Calculated properties

crystal & case & method & remark & result \\
\hline
amorphous TiSi2O6 & one Kr atom, at one cell's bottleneck, in a ring of 2 Ti, 4 Si and 6 O atoms, centred 2.2 Å from the nearest atom of the undisturbed glass, closest contact Kr to O 2.73 Å & transition-state theory on r²SCAN+rVV10 & not checked against measurements; a learned potential made the glass; bonds of the glass change; uncertain by an order of magnitude or more; a real film may be far more permeable & log10 P at 25 °C for that cell (dilute-gas permeability P in mol/(m·s·Pa)) -43.5; log10 P at 200 °C for that cell (dilute-gas permeability P in mol/(m·s·Pa)) -32.8; log10 P at 400 °C for that cell (dilute-gas permeability P in mol/(m·s·Pa)) -27.4; log10 P at 900 °C for that cell (dilute-gas permeability P in mol/(m·s·Pa)) -21.9 \\
amorphous-phase As$_{2}$Se$_{3}$ & one NH3 molecule, at one cell's bottleneck, centred 1.48 Å from the nearest atom of the undisturbed glass, closest contact H to Se 2.31 Å & transition-state theory on r²SCAN+rVV10 & not checked against measurements; a learned potential made the glass; one of the path's saddles is unconfirmed, so the barrier may be too low; a lower path may be missing; uncertain by an order of magnitude or more; a real film may be far more permeable & log10 P at 200 °C for that cell (dilute-gas permeability P in mol/(m·s·Pa)) -21.8; log10 P at 400 °C for that cell (dilute-gas permeability P in mol/(m·s·Pa)) -19.8 \\